First-principles data

We ran DFT-PBE on W8Cr2Re5 (P42/mnm) and found that its unit-cell parameter a is 9.632 angstrom and its lattice parameter c is 5.054 angstrom.

We ran PBE+D3(BJ) on ordered BiSbSe1.5Te1.5 (Cm) (under 4.5 GPa) and found that its unit-cell parameter a is 18.95 angstrom, its b is 4.103 angstrom, its lattice parameter c is 7.104 angstrom, its calculated density is 7.763 g/cm³ and its average distance from each atom to its closest neighbor is 2.876 angstrom.